DFT results

## (100)-oriented tetragonal CoCdAs surface in P4/nmm, 6.0 Å slab
PBEsol results
total magnetic moment per atom: 0.00 μ_B/atom

## monoclinic FeCoO4 in P2/m
LDA results
total magnetic moment per atom: 0.49 μ_B/atom

## (110)-oriented Heusler Ni2MnSn surface, 8.4 Å slab
RPBE results
total magnetic moment per atom: 1.09 μ_B/atom

## orthorhombic Fe3Co in Pmma
PBEsol results
total magnetic moment per atom: 2.27 μ_B/atom
expt.: Fe3Co (phase not stated): saturation moment per atom 2.5 μB (approximate peak value of Fe-Co alloys near this composition)